Calculated properties

compound  symmetry  method  result
orthorhombic Sc3PdC4  Immm  r2SCAN meta-GGA  width of hyperbolic range 0.23 eV; mean interband ε2 from 800 to 2500 nm 26
C13H12O2S2  P21  r2SCAN+rVV10  nearest neighbours (C–H) 1.08 Å; nearest neighbours (C–O) 1.23 Å; nearest neighbours (C–C) 1.39 Å; nearest neighbours (C–S) 1.74 Å
monoclinic Li3RhNp2Se6  C2/m  HSE06 hybrid DFT  theoretical band gap 0.99 eV
YMg2GaGe2  Pmc21  r2SCAN meta-GGA  electrons per atom (filled shells, Ge 4s) 1.5; band centre from the Fermi level (filled shells, Ge 4s) -8.83 eV; electrons per atom (filled shells, Ge 4p) 3.5; band centre from the Fermi level (filled shells, Ge 4p) -3.02 eV
rhombohedral YMg2AgAu4  R-3m  r2SCAN meta-GGA  interband ε2 (3 eV) 9.1; interband ε2 (5 eV) 4.0
triclinic Na2LiIBr6  P1  r2SCAN+rVV10  quadrupole coupling size (I) 2597 MHz; highest NQR line (I) 777 MHz
DyPdSb  P63mc  r2SCAN meta-GGA  sunlight absorbed by an opaque piece 57 %; daylight through a 10 nm film 23 %; width of hyperbolic range 0.00 eV; mean interband ε2 from 800 to 2500 nm 11
trigonal Fr2LiCrCl6  P-3m1  r2SCAN+U+rVV10  mean spins with what they induce (Cr) 3 μB
tetragonal Tl3Mn2Cl7  I4/mmm  r2SCAN+U+rVV10 shifted to the HSE06 gap  refractive index at long wavelengths 1.97; electronic permittivity 3.88; refractive index at 589 nm 2.02; birefringence at long wavelengths 0.022; birefringence at 589 nm 0.025; Abbe number 26
Ca3GaN3  P63/m  r2SCAN meta-GGA  mean Bader basin volume (Ca) 13.3 Å³; mean Bader basin volume (Ga) 14.0 Å³; mean Bader basin volume (N) 19.4 Å³
LaVON2  P1  r2SCAN meta-GGA  volume 12.1 Å³ per atom
rhombohedral TlBa3IrO6  R-3c  r2SCAN meta-GGA  formation energy -2.06 eV per atom
orthorhombic Sr3Ni2Ga3  Cmcm  r2SCAN meta-GGA  interband ε2 (3 eV) 7.6; interband ε2 (5 eV) 3.7
orthorhombic Zr2NiRh5  Pbam  r2SCAN meta-GGA  interband ε2 (0.5 eV) 39; interband ε2 (0.75 eV) 44; interband ε2 (1 eV) 53; interband ε2 (1.25 eV) 45; interband ε2 (1.5 eV) 31; interband ε2 (2 eV) 16
monoclinic TiO (titanium monoxide)  Cm  r2SCAN+U  magnetisation 0.22 T; spin polarisation at Fermi level -9 %
monoclinic C5H10F2N2  C2/c  r2SCAN+rVV10  hole mass (at 11° from c) 1.8 m_e; hole mass (at 11° from the normal to the bc plane) 10 m_e; hole mass (along b) 21 m_e
monoclinic Ag5SnSe5  C2/m  r2SCAN meta-GGA  mean Bader basin volume (Ag) 21.5 Å³; mean Bader basin volume (Sn) 17.7 Å³; mean Bader basin volume (Se) 24.8 Å³
monoclinic V4W3Mo4  C2/m  r2SCAN meta-GGA  resistivity times mean free path along worst axis 13.1 ×10⁻¹⁶ Ω m²
monoclinic Co2P3O10  C2/c  r2SCAN+U  nearest neighbours (P–O) 1.50 Å; nearest neighbours (Co–O) 1.90 Å
tetragonal YbAl2Cl8  I4_1/acd  r2SCAN+rVV10  electron density of states mass 0.45 m_e; effective density of conduction states at 300 K 7.5e+18 per cm³; distance to the next conduction band 0.68 eV; distance to the next valence band 0.00 eV
tetragonal Sr2CaRh4Sn3  P-4m2  r2SCAN meta-GGA  volume 22.7 Å³ per atom
trigonal FeRhF6  P-31c  r2SCAN+U  Curie temperature 22 K; mean field temperature 26 K; Curie Weiss temperature 26 K; magnon bandwidth 3.6 meV; spin wave stiffness 14 meV Å²; exchange stiffness 0.31 pJ/m
ScRh4CuGa2  P4/mmm  r2SCAN meta-GGA  absorption of a small sphere in water (400 to 700 nm) 13 μm²/μm³; absorption of a small sphere in water (700 to 1350 nm) 5.4 μm²/μm³
orthorhombic Cd3BeO4  Pmn2_1  r2SCAN meta-GGA  bulk modulus 129 GPa